Calculated properties

e + MoCl₄(NH₂) → NH₂ + MoCl₄+ + 2e (dissociative ionization, gas phase) by CCSD(T)//ωB97X-D3(BJ) (remark: not checked against measurements; some of this molecule's thresholds have a large triples correction) → thermodynamic energy threshold E_thr at 0 K 11.04 eV